Calculated properties

compound & symmetry & case & theory & remark & result \\
\hline
SnGeSi$_{2}$O$_{8}$ & No. 47 & - & r2SCAN & - & hole effective mass (harmonic mean over directions) 1.441 m_e \\
IrCo2 & P-3m1 & +1.2% uniaxial strain along [0001] & MACE-MPA-0 (machine-learned potential) & not the ground state & average volume per atom 13 A^3/atom \\
Hg$_{2}$SeTe & No. 156 & - & PBE & - & average volume per atom 34 A^3/atom \\
Sn$_{3}$PdAu$_{2}$ & No. 164 & - & PBEsol & - & crystal density 11.07 g cm⁻³; mean nearest-neighbor separation 2.766 angstrom; cell length a 4.207 angstrom; unit-cell edge length c 16.76 angstrom; mean Pd-site bond distance (CN = 8) 2.749 angstrom \\
Zn$_{2}$Cd$_{3}$MgTe$_{6}$ & No. 156 & - & SevenNet-l3i5+D3(BJ) (machine-learned potential) & - & elastic stiffness c44 10.52 GPa; ν (Hill average) 0.365; longitudinal sound speed in the polycrystalline material 3.262 km s⁻¹; transverse sound velocity v$_{t}$ of the polycrystalline aggregate 1.503 km s⁻¹; θ$_{D}$ from elastic constants 158.2 K \\
RbLiH2 & P4/mmm & - & r2SCAN & - & average volume per atom 20 A^3/atom \\
HfZrN2 & P-6m2 & +0.8% biaxial strain in the (0001) plane & LDA & doubtful & Fermi velocity averaged over the Fermi surface 4.620 10⁵ m/s \\
AlGa$_{2}$P$_{2}$Sb & No. 156 & in the Ga$_{2}$AlAs$_{2}$Sb lattice & HSE06 & - & theoretical band gap 0.5 eV \\
Sn$_{3}$SeTe$_{2}$ & No. 164 & in the Pb$_{3}$SeTe$_{2}$ lattice & PBEsol & - & mean nearest-neighbor separation 3.142 angstrom; mean Sn-site bond distance (CN = 6) 3.165 angstrom \\
chalcopyrite MgSiP$_{2}$ & - & - & PBEsol & - & electron effective mass 0.34 m_e \\
Heusler MnCo$_{2}$Ti & No. 225 & - & PET-OMat-S (machine-learned potential) & - & average volume per atom 12 A^3/atom \\
WCrCuS$_{4}$ & No. 10 & - & MACE-MPA-0 (machine-learned potential) & - & average volume per atom 20 A^3/atom \\